First-principles data

With r2SCAN, we obtain for an O atom (bonded to 2 In and 1 Ga; 2.62 Å from the defect) at interstitial H (charge -1; as H on metal; nearest metals In at 1.9 Å, Zn at 1.9 Å, In at 2.3 Å, Ga at 3.1 Å and In at 3.3 Å) in a-InGaZnO4 at a low density of 4.75 g/cm³ (remark: not checked against measurements; a learned potential made the glass; usually not the lowest form at this charge; includes a lasting rearrangement of the glass; without the cell's charged background, about 0.2 eV higher per unit of positive charge; with the core hole its sign may differ) an initial-state O 1s core-level binding energy shift relative to the O average in the defect-free film of -0.51 eV and a ΔE_B(O 1s, initial state) with respect to the same site in the defect-free cell of -0.18 eV.